Crystal & Symmetry & Method & Result \\
\hline
tetragonal AlNbTiW & P4mm, No. 99 & r2SCAN & C11 270 GPa; C12 140 GPa; C13 120 GPa; C33 235 GPa; C44 78.4 GPa; C66 81.2 GPa \\
monoclinic MoTi3V & P2_1/m, No. 11 & r2SCAN & C44 49.5 GPa; C55 56.5 GPa; C66 48.3 GPa; C15 3.4 GPa; C25 3.7 GPa; C35 0.1 GPa \\
CrPdP & P-62m & r2SCAN & 3d-projected electron count per Cr site in the occupied bands 5.0; centroid of the occupied Cr 3d PDOS (EF = 0) -1.90 eV; 4d-projected electron count per Pd site in the occupied bands 9.2; centroid of the occupied Pd 4d PDOS (EF = 0) -4.03 eV; 3p-projected electron count per P site in the occupied bands 3.8; centroid of the occupied P 3p PDOS (EF = 0) -4.66 eV \\
orthorhombic CuLa2PtSn4 & Amm2, No. 38 & r2SCAN & Im ε_inter at ħω = 0.5 eV 51; Im ε_inter at ħω = 0.75 eV 40; Im ε_inter at ħω = 1 eV 37; Im ε_inter at ħω = 1.25 eV 33; Im ε_inter at ħω = 1.5 eV 26; Im ε_inter at ħω = 2 eV 19 \\
Na3Sc3CrTe8 & R-3m & r2SCAN+rVV10 & Sc 3d PDOS at EF (states/eV/Sc atom) 0.077; Cr 3d PDOS at EF (states/eV/Cr atom) 0.10; Te 5s PDOS at EF (states/eV/Te atom) 0.002; Te 5p PDOS at EF (states/eV/Te atom) 0.26 \\
Mg4Sn5 & I4/mmm & r2SCAN & Fermi-level DOS including spin-orbit effects 0.49 per eV per atom \\
orthorhombic Al4CuRhSc2 & Amm2, No. 38 & r2SCAN & Sc 3d PDOS at EF (states/eV/Sc atom) 0.76; Rh 4d PDOS at EF (states/eV/Rh atom) 0.25; Cu 3d PDOS at EF (states/eV/Cu atom) 0.071; Al 3p PDOS at EF (states/eV/Al atom) 0.28 \\
K3ClF2 & Immm & r2SCAN+rVV10 & ⟨q_Bader⟩(K) 0.86 e; ⟨q_Bader⟩(Cl) -0.85 e; ⟨q_Bader⟩(F) -0.87 e \\
monoclinic FeGe2Mg2 & C2/m, No. 12 & r2SCAN & Fe 3d PDOS at EF (states/eV/Fe atom) 0.75; Ge 4s PDOS at EF (states/eV/Ge atom) 0.024; Ge 4p PDOS at EF (states/eV/Ge atom) 0.25 \\
orthorhombic AgGe2SbTe4 & Fmm2, No. 42 & r2SCAN+rVV10 & intensity reflection coefficient at 450 nm 67 %; intensity reflection coefficient at 550 nm 69 %; intensity reflection coefficient at 633 nm 68 %; intensity reflection coefficient at 650 nm 68 % \\
tetragonal Nb5Se4 & I4/m, No. 87 & r2SCAN & 400–700 nm absorption cross section per volume of a sphere in water in the small-particle limit 15 μm²/μm³; 700–1350 nm absorption cross section per volume of a sphere in water in the small-particle limit 5.9 μm²/μm³ \\
tetragonal Al3FeMn2 & P4/mmm, No. 123 & r2SCAN & heat of formation -0.3 eV/atom \\
TlY(SO4)2 & P-3m1 & r2SCAN & heat of formation -2.0 eV/atom \\
Ta2ReBe2 & P4/mbm & r2SCAN & Vzz at the Ta nucleus -1.31 ×10²¹ V/m²; ηQ(Ta) 0.52; absolute value of the nuclear quadrupole coupling constant of tantalum 100 MHz; highest Ta NQR frequency 20.9 MHz; Vzz at the Re nucleus 26.7 ×10²¹ V/m²; ηQ(Re) 0.00 \\
monoclinic RhSi2Sr & P2_1/m, No. 11 & r2SCAN & density of electronic states at εF 0.35 per eV per atom \\
orthorhombic CuPd6Ti5 & Immm, No. 71 & r2SCAN & Vzz at the Cu nucleus -1.50 ×10²¹ V/m²; ηQ(Cu) 0.46; absolute value of the nuclear quadrupole coupling constant of copper 7.98 MHz; highest Cu NQR frequency 4.13 MHz \\
C13H8F2O & C2/c & r2SCAN+rVV10 & Vzz at the O nucleus -17.9 ×10²¹ V/m²; ηQ(O) 0.21; absolute value of the nuclear quadrupole coupling constant of oxygen 11.1 MHz; highest O NQR frequency 3.30 MHz; Vzz at the F nucleus 27.1 ×10²¹ V/m²; ηQ(F) 0.21 \\
Ca2AsN3 & Cmce & r2SCAN shifted to the HSE06 gap & long-wavelength index of refraction 2.21; high-frequency dielectric constant 4.88; refractive index at 589 nm 2.28; Δn (long-wavelength limit) 0.108; birefringence Δn at 589 nm 0.115; Abbe coefficient 25 \\
monoclinic GeLa2Pd & P2_1/m, No. 11 & r2SCAN & CIE L* 75; CIELAB a* 0.00; b* 4; CIELAB chroma C* 4 \\
hexagonal C3SV4 & P6_3/mmc, No. 194 & r2SCAN & heat of formation -0.7 eV/atom \\
CrPt9Zn2 & P4/mmm & r2SCAN & Fermi-level DOS including spin-orbit effects 0.91 per eV per atom; E_coh (SOC) 4.74 eV/atom \\
Zr2Al3C4 & P63/mmc & r2SCAN & Im ε_inter at ħω = 3 eV 4.5; Im ε_inter at ħω = 5 eV 11 \\
orthorhombic FFeO & Pmn2_1, No. 31 & r2SCAN & ΘCW -1460 K \\
cubic AlRhSc4 & F-43m, No. 216 & r2SCAN & λ at the reflectance dip 410 nm; reflectivity at the dip 44 % \\
K4SnO3 & Pbca & r2SCAN & avg. Bader vol. (K) 20.8 Å³; avg. Bader vol. (Sn) 30.4 Å³; avg. Bader vol. (O) 19.3 Å³ \\
Cs2CmCl8 & C2/m & HSE06 & calculated bandgap energy 0.5 eV \\
LiPmSe2 & R-3m & r2SCAN & 5d-projected electron count per Pm site in the occupied bands 1.8; 4p-projected electron count per Se site in the occupied bands 4.8; DOS-weighted average of E − E_VBM over occupied Se 4p states -1.78 eV \\
monoclinic GeSb2TeY4 & P2/m, No. 10 & r2SCAN+rVV10 & Fermi-level DOS including spin-orbit effects 0.14 per eV per atom \\
orthorhombic LiNpRbTe3 & Cmcm, No. 63 & r2SCAN+rVV10 & 4p-projected electron count per Rb site in the occupied bands 6.0; DOS-weighted average of E − E_VBM over occupied Rb 4p states -10.62 eV; 6d-projected electron count per Np site in the occupied bands 2.4; 5f-projected electron count per Np site in the occupied bands 4.0; DOS-weighted average of E − E_VBM over occupied Np 5f states -0.78 eV; 5s-projected electron count per Te site in the occupied bands 1.7 \\
tetragonal Ga3IrLa2Pt4 & P-4m2, No. 115 & r2SCAN & Im ε_inter at ħω = 3 eV 10; Im ε_inter at ħω = 5 eV 9.3 \\
tetragonal CGe2Sc2Ti2 & I4/mmm, No. 139 & r2SCAN & real part of the dielectric function at 633 nm 7.2; absorptive part ε2 of the complex permittivity for 633 nm light 17 \\
TmPtGa & Pnma & r2SCAN & closest Pt–Ga contact distance 2.57 angstrom; closest Tm–Pt contact distance 2.86 angstrom \\